Simulation summary

[RPBE ΔSCF on r2SCAN+rVV10 geometries] clean (001)-oriented C54 TiSi₂ surface, surface Ti atom (bonded to 8 Si, and to Cl and Mo of the adsorbate; level with the adsorbate-free surface's top heavy atom) beside intact adsorbed MoOCl4, at a coverage of 0.64/nm² (remark: its lab check passed, but had no case like this; the thin slab distorts; the surface is metastable, as it has a lower form; partly dissociated, with a bond stretched by over 18%; at best metastable, as a reacted form is lower): core-level Ti 2p3/2 binding-energy shift (relative to the substrate's own line) = 0.63 eV